beta-O3Pu2 by r2SCAN shifted to the HSE06 gap → ordinary index n_o at 589 nm (E ⊥ c) 3.32, refractive index n in the crystallographic c direction at λ = 589 nm 3.48 [measured: O3Pu2 (phase not stated): refractive index = 2.44 (at 671 nm)]
AlCuPt (Fdd2) by r²SCAN → plasma frequency ω_p 4.78 eV, RMS Fermi velocity 7.74 ×10⁵ m/s, bulk resistivity × electron mean free path 17.3 ×10⁻¹⁶ Ω m², ħω_p,min 3.17 eV, maximum plasma energy ħω_p 5.56 eV, resistivity × MFP along the best axis 13.0 ×10⁻¹⁶ Ω m²
BHf6Sb2 (P-62m) by r²SCAN → magnitude of the Sb quadrupole coupling constant 20.4 MHz, position of the highest-frequency peak in the antimony NQR spectrum 6.13 MHz
Br2CuLi (I-42d) by r2SCAN shifted to the HSE06 gap → direct absorption onset at α = 1 μm⁻¹ 3.57 eV, calculated absorption onset relative to the band gap 0.08 eV, direct absorption onset at α = 10 μm⁻¹ 5.26 eV, absorption coefficient at 589 nm from direct transitions 0.00 per μm, ideal solar conversion efficiency of a 0.5 micron thick PV cell without phonon-assisted absorption 1.0 %
Ca2N5TaW (Cmc21) by r²SCAN → average electron effective mass 1.40 m_0
BiPd8Zn2 (C2/m) by r²SCAN → average net Bader charge per Pd atom -0.22 e, average net Bader charge per Zn atom 0.54 e, average net Bader charge per Bi atom 0.65 e
cotunnite-type CaF2 by r²SCAN → average net Bader charge per Ca atom 1.69 e, average net Bader charge per F atom -0.84 e
PdPtZn3 (Cmcm) by r²SCAN → interband ε_2 at 3 eV 7.1, interband ε_2 at 5 eV 7.7